DFT results

PBEsol+U gives GeTa3(PO4)6 (R3) a strongest infrared line wavenumber of 933 cm⁻¹, a band strength A of the most intense IR absorption of 9862 km/mol, a total IR intensity of 44378 km/mol and a max. polar LO freq. of 1230 cm⁻¹. r²SCAN predicts that Ba2Se3O8 (P-1) has a strongest infrared line wavenumber of 529 cm⁻¹, a band strength A of the most intense IR absorption of 883 km/mol, a total IR intensity of 6274 km/mol and a max. polar LO freq. of 876 cm⁻¹. r2SCAN+rVV10 and r2SCAN gives CaGeSe2 (Pm) a strongest infrared line wavenumber of 79 cm⁻¹, a band strength A of the most intense IR absorption of 535 km/mol, a total IR intensity of 1432 km/mol and a max. polar LO freq. of 239 cm⁻¹. r²SCAN gives NbCuF6 (R-3) a strongest infrared line wavenumber of 555 cm⁻¹, a band strength A of the most intense IR absorption of 1708 km/mol, a total IR intensity of 3289 km/mol and a max. polar LO freq. of 626 cm⁻¹.